First-principles data

Q: What does r2SCAN on r2SCAN+rVV10 geometries give for a Si atom (in C4H12NSi; bonded to 2 H and N, and to N of the surface) of the adsorbed product of the step SiH2(NHtBu)2 → SiH2(NHtBu)* + NHtBu* on clean TiN(100) (coverage 0.86 × 10¹⁴ cm⁻²) (remark: the program warned about the relaxation's electronic state; the product may have lower forms)?
A: The ground-state q_Bader(Si) is 2.81 e.